Compound, Space group, System, Theory, Remark, Result
a shorted capacitor of polar (Pca21) Hf0.5Zr0.5O2 (001) between Ti-ended TiN(111) electrodes, -, "8 cation planes thick, ordered alloy, rock-salt TiN strained to fit the film, abrupt single-domain model, polarization counted from cubic fluorite, with 1/2 O added and 1/2 H added for each outermost cation at its top interface, polarized away from the top interface, at the interface that the polarization points away from", r²SCAN+rVV10, not checked against measurements; the film became distorted at an interface, greatest height of the film's O beyond its outermost cations 1.76 Å
decomposition of surface-bound (CH3)3CNH2 to surface-bound CH3C(CH2)(CH3)NH2 and H on Mo(110) with 1.8 coadsorbed CH2CHCHCH2 per nm², -, 1.12 nm² cell, harmonic transition-state theory on rev-vdW-DF2, "this method missed its lab check on clean surfaces' barriers; the layer has a lower arrangement that the search missed; any barrier to entering the layer is left out; may be too fast, as any rise to the separated fragments isn't counted", "log10 of the reaction probability per collision from the gas (300 °C, if the layer doesn't block it) -0.1"
amorphous In-Zn oxide (In:Zn = 2:1), -, "O atom (neighbours Zn at 1.97 Å (which has 3 O), In at 2.15 Å (6 O), In at 2.15 Å (6 O), In at 2.31 Å (6 O); 2.7 Å from the defect) at interstitial H (charge -1; as H on metal; nearest metals Zn at 1.7 Å, In at 2.1 Å, In at 2.2 Å, In at 3.0 Å and In at 3.0 Å)", LAK on r²SCAN geometries, such values missed their lab check; a learned potential made the glass; usually not the lowest form at this charge, quadrupole coupling C_Q of ¹⁷O 2.74 MHz; field-gradient asymmetry η 0.38
amorphous InGaZnO4 generated with a cooling rate of 3 K/ps, -, "In atom (bonded to 6 O; 2.61 Å from the defect) at interstitial H (charge -1; as a hydroxyl; nearest metals Zn at 2.5 Å, In at 2.6 Å, In at 2.7 Å, In at 2.7 Å and In at 2.7 Å)", LAK on r²SCAN geometries, "such values missed their lab check, which had only other elements; a learned potential made the glass; metals trap two of the electrons, and in HSE06 such forms are almost never as stable as charge +1; includes a lasting rearrangement of the glass; the sign means little, as η is near 1", quadrupole coupling C_Q of ¹¹⁵In -158 MHz
4H-carborundum, "P63mc, No. 186", "C-site Cl adjacent to Si-site vanadium, on the quasi-cubic site of C and the quasi-cubic site of Si, net spin 1 μB at charge +3 and 2 μB at charge +2", HSE06, such energies were too low in their lab check, vertical emission energy if radiative (electron capture at charge +3) 2.01 eV; vertical photoionization energy (electron release from charge +2) 3.00 eV; vertical emission energy if radiative (hole capture at charge +2) 0.14 eV; vertical photoionization energy (hole release from charge +3) 1.13 eV
bond-switching model of amorphous SiO2 at normal density, -, "one HCl molecule, at one cell's bottleneck, in a ring of 7 Si and 7 O atoms, centred 2.13 Å from the nearest atom of the undisturbed glass, closest contact H to O 1.65 Å, at the transition state", r²SCAN+rVV10, the glass is a bond-switching model, Bader charge of the molecule -0.01 e; bond length in the molecule 1.303 Å; largest displacement of an atom of the glass 0.52 Å; strain energy of the glass 0.80 eV
zinc-blende ZnS, -, "Zn-site Ag adjacent to a vacant S site, charge +1, atom: S with 3 Zn at 2.28 to 2.31 Å and 1 Ag at 2.42 Å, 2.4 Å from the defect", PBEsol ΔSCF on r²SCAN geometries, "such values missed their lab check, which had only other elements", core-level S 2p binding-energy shift (relative to the perfect crystal) -0.02 eV
monoclinic HfO2(001) between Ti3AlC(001) electrodes, -, "Nb on Hf's site (2.2 Å into the monoclinic HfO2(001) from the electrode's outer plane; nearest its centre are Nb at 0.0 Å, O at 1.9 Å and O at 2.0 Å) in a stack", PBEsol on r²SCAN geometries, atoms' shifts narrowly missed their lab check; one small model of the interface; the stack's own moments are left out, initial-state O 1s binding-energy shift caused by the defect (one atom 1.9 Å from the defect's centre) 0.58 eV; initial-state O 1s binding-energy shift caused by the defect (mean over 2 atoms 2.0 Å from the defect's centre) 0.17 eV; initial-state Al 2p binding-energy shift caused by the defect (one atom 2.7 Å from the defect's centre) -0.39 eV; initial-state O 1s binding-energy shift caused by the defect (one atom 2.7 Å from the defect's centre) -0.61 eV; initial-state Ti 2p binding-energy shift caused by the defect (one atom 2.9 Å from the defect's centre) -0.18 eV; initial-state Ti 2p binding-energy shift caused by the defect (one atom 3.1 Å from the defect's centre) -0.19 eV
amorphous InGaZnO_x (In/Ga/Zn molar ratio 1/4/1), -, "H atom (neighbours In at 1.78 Å (which has 5 O); nearest O at 2.53 and 2.65 Å) at an O vacancy holding two H (charge 0; as two H on metals; the missing O was bonded to 1 In, 1 Ga and 1 Zn; nearest metals Zn at 2.1 Å, Ga at 2.2 Å, In at 2.6 Å, Ga at 2.8 Å and Zn at 3.1 Å)", LAK on r²SCAN geometries, "such values missed their lab check, which had only other elements; a learned potential made the glass", quadrupole coupling C_Q of ²H 0.051 MHz; field-gradient asymmetry η 0.14
"CF2 adsorbed on AlN(10-10), with one F on each top Al and one H on each top N", -, "coverage 1.08 per nm², intact", r²SCAN+rVV10, "at best metastable, as a reacted form is lower in r2SCAN+rVV10", deformation energy of the surface 0.02 eV; deformation energy of the adsorbate 0.01 eV; interaction energy of the deformed adsorbate and surface -0.46 eV; nonlocal dispersion term of the adsorption energy -0.14 eV; zero-point energy change on adsorption 0.03 eV; highest harmonic wavenumber of the adsorbate 1253 cm-1
outward diffusion of H at the Mo/Si-terminated tetragonal MoSi2(110) surface, -, "1.9 H atoms/nm², from its most stable site up to 2.15 Å deep to that on the surface", rev-vdW-DF2, not checked against measurements, overall barrier (without zero-point energy) 0.21 eV; zero-point correction to the barrier -0.03 eV; rate prefactor (300 °C) 9.5e+12 s⁻¹
a bilayer of BiTeCl (Cl-Bi-Te from the bottom) on BiTeCl (Te-Bi-Cl from the bottom) midway between AbC AcB and AbC BaC stacking, -, "sites lettered from the bottom, anions in capitals", r²SCAN+rVV10, not checked against measurements, energy relative to AbC AcB stacking 25.73 meV per unit cell; interlayer spacing between the facing atomic planes 2.885 Å
amorphous InGaO_x (In/Ga = 3/1), -, "O atom (bonded to 3 In; 1.54 Å from the defect) at interstitial H (charge -1; as a hydroxyl; nearest metals Ga at 2.3 Å, In at 2.7 Å, In at 2.8 Å, In at 2.9 Å and In at 3.1 Å)", LAK on r²SCAN geometries, "such values missed their lab check; a learned potential made the glass; metals trap two of the electrons, and in HSE06 such forms are almost never as stable as charge +1; includes a lasting rearrangement of the glass", quadrupole coupling C_Q of ¹⁷O 4.47 MHz
Aurivillius-phase strontium bismuth tantalum oxide, "Cmc21, No. 36", interstitial Pd, HSE06, a lower state may be missing; this method missed its lab check on levels, emission width at 300 K (hole capture at charge +1) 0.73 eV
bare β-Ga2O3(010), -, "ordered monolayer of the sulfonic acid C12H26O3S (R-SO3H → RSO3* + H*, R = dodecyl, H* on a surface anion), 1.46 molecules per nm², 1 per cell", r²SCAN+rVV10 on rev-vdW-DF2 geometries, "not checked against measurements; the uncoated surface has a lower, rebuilt form", "reaction energy per molecule (from the uncoated surface and the gas, negative if favourable) -4.61 eV"
amorphous In-Ga oxide (In:Ga = 1:2), -, "Ga atom (bonded to 5 O at 1.83 to 2.04 Å), defect-free, quenched sample 3", HSE06 on r²SCAN geometries, such values missed their lab check; a learned potential made the glass, quadrupole coupling C_Q of ⁷¹Ga -20.1 MHz
interstitial hydrogen in amorphous indium silicon oxide (In:Si = 5:1), -, "155-atom sample no. 6, Fermi level at the conduction band minimum, against ½H2", DD-PBE0, "a learned potential made the glass; the activation energy is too high, to judge by measurements on In-Ga-Zn oxides", lowest formation energy plus long-range migration barrier (charge +1) 0.54 eV
amorphous In-Zn oxide (In:Zn = 1:3), -, "Zn atom (with a share of the trapped electrons; neighbours O at 1.88, 1.91 and 1.94 Å; nearest metal Zn at 2.80 Å; 2.42 Å from the defect) at an O vacancy (charge 0; the missing O was bonded to 2 In and 2 Zn; nearest metals Zn at 1.8 Å, In at 2.2 Å, In at 2.2 Å, Zn at 2.4 Å and Zn at 3.1 Å)", HSE06 ΔSCF on r²SCAN geometries, not checked against measurements; a learned potential made the glass; it may ionize in a larger cell, core-level Zn 2p binding-energy shift (relative to its element's mean in the defect-free film) 0.47 eV
an O vacancy with 2 N in place of 2 O beside it near the interface of amorphous SiO2 on amorphous InGaZnO4, -, 0.3 Å into the amorphous SiO2 from interface 1, HSE06, one site in one model; a metastable level; involves a charge at which two N have bonded as N2 or its anion; includes a wider rearrangement of the stack; an unsure charge correction; this method missed its lab check, transition level above valence band of amorphous InGaZnO4 (+6/+5) 1.17 eV
clean Rh(111), -, "O atom (in C4CrO4; bonded to C, and to Rh of the surface; one of 2 alike) of reacted Cr(CO)6 (split into C4CrO4 (on Rh) and 2 × CO (on Rh)), coverage 1.01 per nm²", RPBE ΔSCF on r²SCAN+rVV10 geometries, "its lab check passed, but had no case like this; other products may be lower", "core-level O 1s binding energy (from the Fermi level, calibrated to one measured line) 531.00 eV"
hydrolytic cleavage of the silicon–oxygen bond of the low-k organosilicate model compound Si(CH3)(OH)2-OSiH3 by H3O⁺ in aqueous acid, -, "2 further explicit waters, etchant at 1 mol/L, associative path", DLPNO-CCSD(T)/CBS//B3LYP-D4 plus ωB97M-V/SMD solvation, "this method missed its lab check; the change with temperature is unreliable; probably too high, as the hydronium must stay beside the bond", "log10 of the Eyring rate per bond in s⁻¹ (80 °C, 1 mol/L of etchant) -2.3; log10 of the Eyring rate per bond in s⁻¹ (160 °C, 1 mol/L of etchant) -1.1"
monoclinic hafnium(IV) oxide, "P21/c, No. 14", "Hf-site Ir, charge +2, spin 3/2, about C1 symmetry, nucleus: Hf with 7 O at 2.03 to 2.23 Å, 3.21 Å from the atom with the most spin", HSE06, the ground state is unsure, net spin on the atom (in its Voronoi cell) 0.000 electrons; net p spin on the atom (in its PAW sphere) 0.001 electrons; net d spin on the atom (in its PAW sphere) -0.003 electrons
amorphous InZnO_x (In/Zn = 1/2), -, "O atom (bonded to 3 In and 1 Zn; 3.21 Å from the defect) at an O vacancy holding one H (charge +1; as H on metal; the missing O was bonded to 2 In and 2 Zn; nearest metals Zn at 1.9 Å, In at 2.3 Å, Zn at 2.6 Å, In at 2.7 Å and Zn at 3.1 Å)", HSE06 on r²SCAN geometries, "such values missed their lab check; a learned potential made the glass; the sign means little, as η is near 1", quadrupole coupling C_Q of ¹⁷O -2.12 MHz
cobalt metal, "P63/mmc, No. 194", "under a constant hydrostatic tension of 2 GPa, in tension along [0001], other stresses relaxed, stress and strain counted from the hydrostatic state", PBEsol, -, distance between the Co-Co neighbours that the load stretches most (at 0% tensile strain) 2.446 Å; distance between the Co-Co neighbours that the load stretches most (at 1% tensile strain) 2.461 Å; distance between the Co-Co neighbours that the load stretches most (at 2.5% tensile strain) 2.483 Å; distance between the Co-Co neighbours that the load stretches most (at 5% tensile strain) 2.521 Å; distance between the Co-Co neighbours that the load stretches most (at 7.5% tensile strain) 2.559 Å; distance between the Co-Co neighbours that the load stretches most (at 10% tensile strain) 2.598 Å
amorphous gallium zinc oxide (5:1 Ga:Zn) with one O replaced by Cl, -, "at an O site originally bonded to Ga at 1.85 Å, Ga at 1.85 Å, Ga at 1.89 Å", DD-PBE0, a learned potential made the glass; not checked against measurements; one site in one model; a lower form of another sort isn't counted, "Fermi level, counted upwards from the conduction band minimum, at which the ion takes two electrons and parts into a neutral O vacancy and a distant ion (charge +1) -1.17 eV"
gallium vacancy near the interface of SiO2 with the (1-100) surface of GaN, -, "3.4 Å into the GaN from interface 2, at a site bonded to 4 N", HISS, one site in one model; a metastable level in HSE06; the defect moves or rebonds away from this site; the same calculation in HSE06 missed its lab check, transition level above valence band of GaN (+3/0) 1.12 eV
anatase TiO2 with 1 Mg for Ti and 1 W for Ti in 16 formula units, -, "lowest arrangement found, stress-free, space group Pmm2, the ideal anatase cell's axes a ≤ b, single domain at 0 K and fixed strain", PBEsol, the same calculation in r2SCAN+rVV10 missed its lab check, mean static permittivity 51.6; static permittivity along a 77.0; static permittivity along b 52.1; static permittivity along c 25.6
MoP, P-6m2, "N migration by the interstitial mechanism, in the fastest direction, within the (001) plane", r²SCAN + harmonic transition-state theory, "not checked against measurements; most of the impurity would be trapped at vacancies, so a measured diffusivity would be lower", log10 of the diffusivity in m²/s (100 °C) -36.4; log10 of the diffusivity in m²/s (400 °C) -22.9; log10 of the diffusivity in m²/s (800 °C) -16.6; activation energy of diffusion (Arrhenius slope at 400 °C) 2.25 eV; log10 of the diffusion prefactor D0 in m²/s (400 °C) -6.0
reaction H2O* + O* → 2 OH* on Al/Cu-terminated η2-CuAl(001) (axes b < c < a), -, -, rev-vdW-DF2, this method missed its lab check, activation barrier from the separately adsorbed reactants 0.19 eV
bare Ta(110), -, "surface Ta atom (bonded to H and 10 Ta; level with the adsorbate-free surface's top heavy atom; one of 2 alike) beside reacted GaEt3 (split into C2H5Ga (on Ta), C2H5 (on Ta), C2H4 (on Ta) and H (on Ta)), coverage 0.81 per nm²", r²SCAN ΔSCF on r²SCAN+rVV10 geometries, "its lab check passed, but had no case like this; other products may be lower", "core-level Ta 4f7/2 binding energy (from the Fermi level, calibrated to one measured line) 22.01 eV; core-level Ta 4f7/2 binding-energy shift (relative to the substrate's own line) 0.45 eV; initial-state part of the Ta 4f7/2 shift (relative to the substrate's own line) 0.55 eV; final-state (screening) part of the Ta 4f7/2 shift (relative to the substrate's own line) -0.10 eV"
amorphous GaZnO_x (Ga/Zn = 1/5), -, "Zn atom (with a share of the trapped electrons; neighbours O at 1.94, 2.10 and 2.13 Å; nearest metal Zn at 2.38 Å; 1.65 Å from the defect) at an O vacancy (charge 0; the missing O was bonded to 4 Zn; nearest metals Zn at 1.6 Å, Zn at 1.7 Å, Zn at 1.9 Å, Zn at 2.4 Å and Zn at 3.1 Å)", LAK on r²SCAN geometries, such values missed their lab check; a learned potential made the glass, quadrupole coupling C_Q of ⁶⁷Zn -25.1 MHz; field-gradient asymmetry η 0.70
MgO, Fm-3m, "vanadium (V, which isn't a vacancy) on Mg's site, charge +2, spin 1/2, about D4h symmetry, nucleus: O with 1 V at 1.99 Å and 5 Mg at 2.13 to 2.27 Å, 1.99 Å from the atom with the most spin, mean of 4 alike", r²SCAN on HSE06 geometries, in a test radical the isotropic part was over 25% off the all-electron value, isotropic ¹⁷O hyperfine coupling a -2.78 MHz; axial ¹⁷O hyperfine coupling b (A∥ = a + 2b) -5.25 MHz